DFT results

Crystal & System & Method & Remark & Kinetic energy of the reflected He [eV] & Share of its energy that the reflected He keeps [%] & Exit angle of the reflected He (from the normal) [degrees] & Scattering angle of the reflected He (from its incident direction) [degrees] \\
\hline
bare (100) face of W & one impact of a neutral 8 eV He atom, incident along the normal, on a line that passes 0.53 Å from W at the top and 1.73 Å from W 1.5 Å below the top, slab at 0 K & r²SCAN molecular dynamics & not checked against measurements; one trajectory, not a mean & 7.56 & 94.5 & 45 & 135 \\